- F⁻-promoted aqueous Si-Si hydrolysis in Si(SiH3)F2-SiH3 (Si cluster model), 3 further explicit waters, etchant at 1 mol/L, associative path: ωB97M-V/SMD//B3LYP-D4 (remark: this method missed its lab check) Gibbs free energy barrier at 25 °C (largest rise from the reactants or any preceding minimum, including off-path minima) 70.1 kJ/mol, log10 of the per-bond transition state theory rate in s⁻¹ at 25 °C in 1 M etchant 0.5, log10 of the dilute-limit bimolecular TST rate constant per bond in M⁻¹ s⁻¹ at 25 °C 3.5
- Si-H oxidation step for SiGe in aqueous PAA (peracetic acid) modeled with the SiH(GeH3)2-H cluster, 3 further explicit waters, etchant at 1 mol/L, one-step oxidation: ωB97M-V/C-PCM//B3LYP-D4 (remark: this method missed its lab check; B3LYP-D4 and ωB97M-V disagree, so the saddle may be misplaced; probably too high, as this functional overestimates saddles with a long O-O bond) free energy of activation ΔG_act (25 °C, max. rise from reactants or any prior minimum) 158.4 kJ/mol, log10 of the per-bond transition state theory rate in s⁻¹ at 25 °C in 1 M etchant -15.0
- the aqueous cleavage of the Ge-O bond of Ge(OH)2F-OSiH3 (a cluster model of SiGe's oxide) by HF with H3O⁺, 3 further explicit waters, etchant at 1 mol/L, its parts already together, an alternative to the lowest path found, associative path: ωB97M-V/SMD//B3LYP-D4 (remark: this method missed its lab check) free energy of activation ΔG_act (25 °C, max. rise from reactants or any prior minimum) 40.2 kJ/mol
- the aqueous oxidation of the Si-As bond of SiH2(OH)-AsH2 (a cluster model of arsenic-doped silicon) by peracetic acid, 3 further explicit waters, etchant at 1 mol/L, multistep oxidation: PBE0-D3(BJ)/SMD//B3LYP-D4 (remark: this method missed its lab check; B3LYP-D4 and ωB97M-V disagree, so the saddle may be misplaced) free energy of activation ΔG_act (25 °C, max. rise from reactants or any prior minimum) 73.3 kJ/mol, log10 of the per-bond transition state theory rate in s⁻¹ at 25 °C in 1 M etchant 0.0